1. tetragonal CoPt2Ni3Si6 (P4mm), ε = +1% along [110], all other strain components zero: r2SCAN mean distance to the closest neighbouring atom 2.322 Å, distance from cobalt to the closest atom in its first coordination shell 2.223 Å, largest Co–ligand distance in the first coordination shell 2.457 Å
2. tetragonal K2BaIrO4 (I-4m2), biaxial ε∥ = +2%, (001) plane: optB88-vdW net magnetic moment μ 0.0 Bohr magnetons per atom
3. TlYbF3 (Pm-3m): PBEsol (remark: 4f levels left out) directionally averaged hole effective mass (harmonic mean) 1.064 m0, shear modulus (VRH average) 31.60 GPa, Young's modulus E in the Hill approximation 82.67 GPa, elastic tensor component C11 158.0 GPa, elastic tensor component C12 28.62 GPa
4. tetragonal LaCoAs (I41md): SevenNet-l3i5 (machine-learned potential) formation enthalpy -0.9 eV atom⁻¹
5. tetragonal Ta2MoPd9 (P4/mmm), under biaxial strain of +3.6% in the (001) plane, other dimensions fixed: PBEsol mean distance to the closest neighbouring atom 2.764 Å, distance from palladium to the closest atom in its first coordination shell 2.716 Å, largest Pd–ligand distance in the first coordination shell 2.879 Å
6. hexagonal W2GaC (P63/mmc): r2SCAN mean atomic volume 13 Å3/atom
7. cubic HfSiO4 (F-43m): SevenNet-l3i5 (machine-learned potential) formation enthalpy -3.1 eV atom⁻¹ [experimental value: HfSiO4 (hafnon (zircon structure), I41/amd): formation enthalpy -2050.6 kJ/mol (298 K, drop solution calorimetry)]
8. InGa3PBi3 (Pmm2): HSE06 (remark: doubtful: it includes the strain energy of another functional's geometry) formation enthalpy -0.1 eV atom⁻¹
9. orthorhombic Cs2FeSe2 (Ibam): r2SCAN net magnetic moment μ 0.8 Bohr magnetons per atom
10. orthorhombic ordered AlP0.4As0.6 (Imm2): SCAN (remark: doubtful: it includes the strain energy of another functional's geometry) formation enthalpy -0.7 eV atom⁻¹
11. CoNi2Pd3 (R32): PBEsol electronic DOS in a window of about ±0.2 eV centered on the Fermi energy 1.407 states/eV per atom, spin polarization around the Fermi energy -78.25 %, highest spin magnetic moment among all atomic sites 2.060 Bohr magnetons
12. Nb2Ir3Ru3 (P-3m1): MACE-MPA-0 (machine-learned potential) B0 317 GPa